DFT results

With HSE06 on r²SCAN geometries, we obtain for an In atom (neighbours O at 2.09, 2.12, 2.13, 2.22, 2.41 and 2.56 Å; nearest metal Zn at 3.19 Å; 3.37 Å from the defect) at an O vacancy (charge +2; the missing O was bonded to 1 In, 1 Ga and 2 Zn; nearest metals Zn at 1.6 Å, In at 2.3 Å, Zn at 2.3 Å, Ga at 2.7 Å and In at 3.4 Å) in amorphous InGaZnO4 (cooled at 270 K/ps) (remark: such values missed their lab check, which had only other elements; a learned potential made the glass) a C_Q(¹¹⁵In) of -196 MHz and an electric field gradient asymmetry parameter of 0.76.
Calculations on an In atom (bonded to 5 O at 2.11 to 2.22 Å) in amorphous indium-zinc oxide (1:3 In:Zn) (defect-free, quenched sample 1) with r²SCAN with semicore states (remark: such values missed their lab check, which had only other elements; a learned potential made the glass) yield a C_Q(¹¹⁵In) of 263 MHz.
Calculations on an In atom (bonded to 6 O at 2.03 to 2.33 Å) in amorphous oxide with a metal composition of In:Ga:Zn = 4:2:3 (defect-free, quenched sample 4) with r²SCAN with semicore states (remark: such values missed their lab check, which had only other elements; a learned potential made the glass) yield a C_Q(¹¹⁵In) of 279 MHz.
With HSE06 on r²SCAN geometries, we obtain for an In atom (bonded to 5 O at 2.04 to 2.24 Å) in amorphous In-Ga-Zn oxide (In:Ga:Zn = 2:2:1) (defect-free, quenched sample 3) (remark: such values missed their lab check, which had only other elements; a learned potential made the glass) a C_Q(¹¹⁵In) of 203 MHz.
With r²SCAN with semicore states, we obtain for an In atom (bonded to 5 O at 2.04 to 2.24 Å) in amorphous In-Ga-Zn oxide (In:Ga:Zn = 3:2:1) (defect-free, quenched sample 2) (remark: such values missed their lab check, which had only other elements; a learned potential made the glass) a C_Q(¹¹⁵In) of -280 MHz.
Calculations on an In atom (bonded to 5 O; 2.62 Å from the defect) at interstitial H (charge -1; as a hydroxyl; nearest metals In at 2.6 Å, In at 2.6 Å, In at 2.8 Å, In at 2.9 Å and In at 3.0 Å) in amorphous oxide with a metal composition of In:Ga:Zn = 10:1:1 with HSE06 on r²SCAN geometries (remark: such values missed their lab check, which had only other elements; a learned potential made the glass; it may ionize in a larger cell; metals trap two of the electrons, and in HSE06 such forms are almost never as stable as charge +1; includes a lasting rearrangement of the glass) yield a C_Q(¹¹⁵In) of 273 MHz.
Calculations on an In atom (bonded to 5 O; to 6 O without the defect; 2.59 Å from the defect) at an O vacancy holding one H (charge -1; as H on metal; the missing O was bonded to 3 In and 1 Ga; nearest metals Ga at 1.3 Å, In at 1.7 Å, In at 2.6 Å, In at 2.6 Å and In at 3.7 Å) in amorphous indium-gallium oxide (3:1 In:Ga) with r²SCAN (remark: such values missed their lab check, which had only other elements; a learned potential made the glass; metals trap two of the electrons, and in HSE06 such forms are almost never as stable as charge +1) yield a C_Q(¹¹⁵In) of -149 MHz and an electric field gradient asymmetry parameter of 0.85.
Calculations on an In atom (bonded to 6 O; to 5 O without the defect; 2.94 Å from the defect) at an O vacancy holding one H (charge +1; as H on metal; the missing O was bonded to 3 In; nearest metals In at 2.1 Å, In at 2.3 Å, In at 2.6 Å, In at 2.9 Å and In at 3.3 Å) in amorphous In-Ga-Zn oxide (In:Ga:Zn = 5:1:6) with HSE06 on r²SCAN geometries (remark: such values missed their lab check, which had only other elements; a learned potential made the glass) yield a C_Q(¹¹⁵In) of -209 MHz.
With r²SCAN with semicore states, we obtain for an In atom (bonded to 5 O at 2.04 to 2.36 Å) in am-In₂O₃ (defect-free, quenched sample 1) (remark: such values missed their lab check, which had only other elements; a learned potential made the glass) a C_Q(¹¹⁵In) of -295 MHz.
With r²SCAN, we obtain for an In atom (bonded to 6 O; 4.00 Å from the defect) at an O vacancy holding one H (charge -1; as H on metal; the missing O was bonded to 2 In and 1 Ga; nearest metals In at 1.8 Å, In at 2.1 Å, Ga at 2.1 Å, In at 3.7 Å and Ga at 3.7 Å) in amorphous In-Ga oxide (In:Ga = 1:1) (remark: such values missed their lab check, which had only other elements; a learned potential made the glass; metals trap two of the electrons, and in HSE06 such forms are almost never as stable as charge +1; the sign means little, as η is near 1) a C_Q(¹¹⁵In) of 143 MHz and an electric field gradient asymmetry parameter of 0.99.
With r²SCAN, we obtain for an In atom (bonded to 6 O at 2.06 to 2.35 Å) in amorphous indium-zinc oxide (5:1 In:Zn) (defect-free, quenched sample 1) (remark: such values missed their lab check, which had only other elements; a learned potential made the glass) a C_Q(¹¹⁵In) of 158 MHz and an electric field gradient asymmetry parameter of 0.17.
With LAK on r²SCAN geometries, we obtain for an In atom (bonded to 5 O; 3.40 Å from the defect) at interstitial H (charge -1; as H on metal; nearest metals In at 1.7 Å, In at 2.1 Å, Zn at 2.5 Å, In at 3.2 Å and In at 3.4 Å) in amorphous oxide with a metal composition of In:Ga:Zn = 2:1:1 (remark: such values missed their lab check, which had only other elements; a learned potential made the glass; usually not the lowest form at this charge; includes a lasting rearrangement of the glass) a C_Q(¹¹⁵In) of 121 MHz.
Calculations on an In atom (bonded to 6 O; 3.32 Å from the defect) at an O vacancy (charge 0; the missing O was bonded to 2 In and 1 Zn; nearest metals Zn at 1.7 Å, In at 1.9 Å, In at 2.1 Å, In at 3.3 Å and Zn at 3.5 Å) in amorphous oxide with a metal composition of In:Ga:Zn = 2:1:3 with LAK on r²SCAN geometries (remark: such values missed their lab check, which had only other elements; a learned potential made the glass; it may ionize in a larger cell) yield a C_Q(¹¹⁵In) of -159 MHz.
Calculations on an In atom (bonded to 6 O; 3.31 Å from the defect) at interstitial H (charge +1; as a hydroxyl; nearest metals Zn at 2.5 Å, Zn at 2.6 Å, Zn at 2.6 Å, Zn at 2.9 Å and Zn at 3.0 Å) in amorphous oxide with a metal composition of In:Ga:Zn = 1:1:2 with LAK on r²SCAN geometries (remark: such values missed their lab check, which had only other elements; a learned potential made the glass; includes a lasting rearrangement of the glass) yield a C_Q(¹¹⁵In) of -240 MHz.